First-principles data

| crystal | symmetry | functional | calculated direct band gap [eV] |
|---|---|---|---|
| MgZr$_2$O$_5$ | Pnma | r2SCAN+rVV10 | 4.85 |
| ZnBe$_2$Te$_3$ | Cc | r2SCAN+rVV10 | 2.73 |